Simulation summary

| formula | symmetry | method | remark | result |
|---|---|---|---|---|
| AgIn5Se8 | P-42m, no. 111 | r2SCAN+rVV10 and r2SCAN | signs depend on the cell's orientation | piezoelectric strain coefficient (d14) -12.8 pC/N; piezoelectric strain coefficient (d36) -9.8 pC/N |
| CuInAl4Se8 | C2, no. 5 | r2SCAN | signs depend on the cell's orientation | piezoelectric strain coefficient (d14) -0.3 pC/N; piezoelectric strain coefficient (d16) 3.3 pC/N; piezoelectric strain coefficient (d21) 2.9 pC/N; piezoelectric strain coefficient (d22) -1.4 pC/N; piezoelectric strain coefficient (d23) -1.7 pC/N; piezoelectric strain coefficient (d25) -1.4 pC/N |
| Zn3BeS4 | P-43m, no. 215 | r2SCAN | signs depend on the cell's orientation | piezoelectric strain coefficient (d14) 1.0 pC/N |
| BaFe2(PO4)2 | P1, no. 1 | r2SCAN+U and HSE06 | signs depend on the cell's orientation | piezoelectric strain coefficient (d31) 0.4 pC/N; piezoelectric strain coefficient (d32) -0.3 pC/N; piezoelectric strain coefficient (d33) -0.3 pC/N; piezoelectric strain coefficient (d34) -1.9 pC/N; piezoelectric strain coefficient (d35) -1.9 pC/N; piezoelectric strain coefficient (d36) -0.3 pC/N |
| KHC4O4Cl2 | P1 | r2SCAN | signs depend on the cell's orientation | piezoelectric strain coefficient (d31) 3.7 pC/N; piezoelectric strain coefficient (d32) -0.2 pC/N; piezoelectric strain coefficient (d33) -12.4 pC/N; piezoelectric strain coefficient (d34) -5.9 pC/N; piezoelectric strain coefficient (d35) -0.6 pC/N; piezoelectric strain coefficient (d36) -6.2 pC/N |
| K2CuP2O7 | P-421m | r2SCAN and HSE06 | signs depend on the cell's orientation | piezoelectric strain coefficient (d14) 2.5 pC/N; piezoelectric strain coefficient (d36) -1.3 pC/N |
| Cu2Ga2TeS3 | C2, no. 5 | r2SCAN | signs depend on the cell's orientation | piezoelectric strain coefficient (d14) 0.2 pC/N; piezoelectric strain coefficient (d16) 0.1 pC/N; piezoelectric strain coefficient (d21) 0.1 pC/N; piezoelectric strain coefficient (d22) 0.2 pC/N; piezoelectric strain coefficient (d23) -0.7 pC/N; piezoelectric strain coefficient (d25) 0.6 pC/N |
| Na2ZnGeO4 | Pc, no. 7 | r2SCAN | signs depend on the cell's orientation | piezoelectric strain coefficient (d11) 16.9 pC/N; piezoelectric strain coefficient (d12) 1.5 pC/N; piezoelectric strain coefficient (d13) -14.5 pC/N; piezoelectric strain coefficient (d15) 1.4 pC/N; piezoelectric strain coefficient (d24) -1.1 pC/N; piezoelectric strain coefficient (d26) -14.9 pC/N |